First-principles data

At the DFT-r2SCAN level, LaAuSn [#194] shows a mean La Bader volume of 23.5 Å³, a mean Au Bader volume of 28.5 Å³ and a mean Sn Bader volume of 28.8 Å³.